Simulation summary

compound	symmetry	method	result
Hf₅Tl₂B₈	#187	PBEsol	bulk modulus B 175 GPa
YCu₃P₂	#164	HSE06	calculated VBM–CBM gap 0.00 eV
MgCdHfS4	Imma	r2SCAN+rVV10	E_form -1.47 eV/atom
Li₅AlTe₄	#59	HSE06	calculated minimum direct band gap 3.07 eV